Computed values

| Compound | Space group | Theory | Result |
|---|---|---|---|
| C11H18CdO10 | P-1, no. 2 | HSE06 | theoretical least direct gap 4.97 eV; theoretical band gap with spin-orbit coupling 4.93 eV |
| LaGdOs2P2O2 | P4mm | r2SCAN | sizes of spin moments (with spin-orbit coupling, Gd) 6.82 μB |
| IrNiSc2 | P4/mmm, no. 123 | r2SCAN | wavelength (dip in reflectance) 490 nm; reflectance (dip in reflectance) 31 % |
| Ti2Pd2SnGe | Pm | r2SCAN | electron density of states mass 2.5 m_e; effective density of conduction states at 300 K 9.6e+19 per cm³; distance to the next conduction band 0.00 eV; hole mass 1.2 m_e; hole density of states mass 3.6 m_e; effective density of valence states at 300 K 1.7e+20 per cm³ |
| CeO6Tl2U | Fm-3m, no. 225 | r2SCAN | distance to the next valence band 0.47 eV |
| Ga2Pt7Sn | I4/mmm, no. 139 | r2SCAN | interband ε2 (0.5 eV) 33; interband ε2 (0.75 eV) 65; interband ε2 (1 eV) 53; interband ε2 (1.25 eV) 43; interband ε2 (1.5 eV) 47; interband ε2 (2 eV) 26 |
| C7H7ClO4 | P-1, no. 2 | r2SCAN+rVV10 | theoretical least direct gap 3.01 eV |
| IrNa3O8Pd3 | C2/m, no. 12 | r2SCAN | energy of formation -1.01 eV/atom |
| Bi2Cs4O5 | Cm, no. 8 | r2SCAN+rVV10 shifted to the HSE06 gap | refractive index at 589 nm (along a) 1.89; refractive index at 589 nm (perpendicular to the ab plane) 1.95; refractive index at 589 nm (along b) 1.96 |
| H4Rb6S | Cmcm, no. 63 | r2SCAN+rVV10 | volume 29.0 Å³/atom |
| BaF6NaPd | C2, no. 5 | r2SCAN shifted to the HSE06 gap | onset of direct absorption at 1 per μm 2.94 eV; theoretical onset above band gap 0.03 eV; onset of direct absorption at 10 per μm 6.00 eV; direct absorption at 589 nm 0.00 per μm; efficiency of an ideal solar cell 0.5 μm thick by direct absorption 2.1 % |
| GaSe3Sn | Cmc21, no. 36 | r2SCAN+rVV10 | reflectance (450 nm) 32 %; reflectance (550 nm) 32 %; reflectance (633 nm) 34 %; reflectance (650 nm) 34 % |
| Fr2RbSbBr6 | Fm-3m | r2SCAN+rVV10 | mean Bader charge (Fr) 0.89 e; mean Bader charge (Rb) 0.81 e; mean Bader charge (Sb) 1.47 e; mean Bader charge (Br) -0.68 e |
| Sr2Pd4As3P | P-4m2 | r2SCAN | elastic constant (C11) 139 GPa; elastic constant (C12) 65.4 GPa; elastic constant (C13) 80.4 GPa; elastic constant (C33) 151 GPa; elastic constant (C44) 34.2 GPa; elastic constant (C66) 24.5 GPa |
| Br2Fe2O | Fddd, no. 70 | r2SCAN+U | electron density of states mass 2.6 m_e; effective density of conduction states at 300 K 1e+20 per cm³; distance to the next conduction band of its spin 0.12 eV; hole mass 1.7 m_e; hole density of states mass 2.5 m_e; effective density of valence states at 300 K 9.8e+19 per cm³ |
| CdCu2S4Sn | Pmn21, no. 31 | r2SCAN shifted to the HSE06 gap | refractive index at long wavelengths 2.78; electronic permittivity 7.72; refractive index at 589 nm 2.92; birefringence at long wavelengths 0.158; birefringence at 589 nm 0.207; onset of direct absorption at 1 per μm 1.16 eV |